First-principles data

ScIn₂GaO₆ [P6̄m2], at 8 gigapascals / GGA-PBE / volume: 12 Å^3/atom
MgZnSnO4 [Imma], +1% biaxial strain in the (001) plane / SevenNet-0 (machine-learned potential) / volume: 12 Å^3/atom
orthorhombic silicon diselenide / optB88-vdW / bulk modulus B: 16 GPa
ZrOSe [F4̄3m] / r²SCAN / volume: 18 Å^3/atom